Calculated properties

compound  space group  functional  result
orthorhombic Co3O5(OH)  Pmn21  r2SCAN  E_f -1.2 eV per atom
monoclinic KNbMoO6  Cm  r2SCAN  ρ 4.26 g/cm^3; cohesive energy of the solid 5.78 eV per atom